Crystal, Symmetry, Method, Remark, Result
Fm-3m LaMg3(111) on Fm-3m Au(111), -, r²SCAN+rVV10, -, d_min (film–substrate) 2.59 Å
P-31m Ta2N(0001) grown on Pm-3m MgAu(111), -, r²SCAN+rVV10, -, work of separation W_sep 3.24 J/m2; d_min (film–substrate) 2.61 Å; contact potential V_c 0.520 eV
Fm-3m CaS(100)/P4/nmm LiOH(001) heterojunction, -, r²SCAN+rVV10 with HSE06 band edges, -, valence band offset (CaS relative to LiOH) 2.16 eV; conduction band offset (CaS relative to LiOH) -0.631 eV
R-3m Sb(0001) grown on P-3m1 HfS2(0001), -, r²SCAN+rVV10, this method failed a lab check: work of separation, work of separation W_sep 0.295 J/m2
MgCN2, "R-3m, no. 166", r2SCAN, -, density 2.46 g/cc; decomposition energy (negative if stable) -317 meV/atom; cohesive energy (E_coh) 5.48 eV atom⁻¹
F-43m GaP(100) on Pnma BaCO3(101), -, r²SCAN+rVV10 with HSE06 band edges, -, valence band offset (GaP relative to BaCO3) 3.39 eV; conduction band offset (GaP relative to BaCO3) -0.666 eV
"I4/mmm In(101) grown on Pnma HfSi(001), coincidence cell 2", -, r²SCAN+rVV10, -, work of separation W_sep 1.73 J/m2; d_min (film–substrate) 2.70 Å; contact potential V_c 0.160 eV
P-3m1 La2O3(01-11)/P6_3mc AlN(11-20) heterojunction, -, r²SCAN+rVV10 with HSE06 band edges, -, valence band offset (La2O3 relative to AlN) -1.02 eV; conduction band offset (La2O3 relative to AlN) -1.39 eV